Simulation summary

In experiments on CuCl (F-43m), the shear modulus is 8.9 GPa, the Young's modulus is 24.8 GPa, the C11 is 45.4 GPa (sphalerite), the C12 is 36.2 GPa (sphalerite, 300 K), the C44 is 14.5 GPa (cubic) and the Poisson's ratio is 0.396 (zincblende, Hill average from single-crystal stiffnesses, ultrasonic pulse). When γ-copper monochloride is calculated with LDA, the polycrystalline shear modulus in the Voigt-Reuss-Hill approximation is 8.91 GPa, the Young's modulus (Voigt–Reuss–Hill average) is 25.67 GPa, the elastic stiffness c11 is 77.55 GPa, the elastic stiffness c12 is 67.73 GPa, the elastic stiffness c44 is 13.28 GPa and the polycrystalline Poisson's ratio ν (Hill average) is 0.440. When Cd4Mg2S3Se3 (P-3m1) is calculated with PBE+D4 (remark: doubtful), the density of electronic states g(E) within roughly 0.4 eV on either side of the Fermi level is 0.082 states/eV per atom. We ran r2SCAN+D3(BJ) on a Bi dopant on a S site (BiS) in Hf2SSe3 (P-3m1) (1 in 6) (remark: doubtful) and found that its ΔE_sub is 3.81 eV. When a 2D form of Sb4SSe2Te3 (Cm) (2 layers) is calculated with PBE+D3 (remark: doubtful), the conduction band minimum below the vacuum level is 4.46 eV. We ran PBEsol on the (11-20) surface of InGaAs2 (P3m1) (6.2 Å film) and found that its average nearest-neighbour interatomic distance is 2.488 Å, its film thickness measured between the outermost atomic centers is 4.759 Å and its shortest interatomic distance is 2.416 Å. We ran HSE06 on a sheet of Si6As5P (remark: doubtful) and found that its conduction band minimum below the vacuum level is 3.57 eV. We ran PBE on WMoGeSi3 (P4mm) and found that its density of electronic states g(E) within roughly 0.4 eV on either side of the Fermi level is 0.159 states/eV per atom. We ran r2SCAN on Cs3HF2 (Immm) and found that its enthalpy of formation is -2.00 eV per atom. When Pb substituting for Ga in GaAl3O6 (R3) (1 in 4) is calculated with PBEsol, the computed HOMO-LUMO gap is 0.000 eV. We ran SevenNet-0 (machine-learned potential) on SnGeF4 (C2221) and found that its maximum zone-centre phonon frequency ω_max of the modelled cell is 472.0 cm^-1 and its SnF2–GeF2 mixing energy (P41212 endmembers as reference) is -3.796 meV atom⁻¹. When SnSiS4 (P-4m2) is calculated with LDA, the average volume per atom is 21.7 Å^3/atom. We ran r2SCAN+rVV10 on a neutral O interstitial (O_{i}) in Pb2HfTiO6 (P4mm) (30-atom cell) and found that its computed width of the largest electronic gap close to EF is 3.111 eV and its computed HOMO-LUMO gap is 3.111 eV. We ran rVV10 on a 2D form of CoCrS2Br2 (Pmm2) (2 layers) and found that its cleaving energy is 0.35 J/m². When the (100) surface plane of α-potassium acid fluoride (I4/mcm) (14.0 Å film) is calculated with PBE0@PBE, the computed Eg is 9.78 eV. We ran HSE06@PBE on the (001) surface plane of zirconium disulphide (P21/c) (12.4 Å film) and found that its computed direct band gap is 2.184 eV. We ran r2SCAN on the (11-20) surface plane of beta-potassium bismuth disulfide (8.3 Å film) and found that its average nearest-neighbour interatomic distance is 2.717 Å, its film thickness measured between the outermost atomic centers is 6.884 Å and its shortest interatomic distance is 2.556 Å.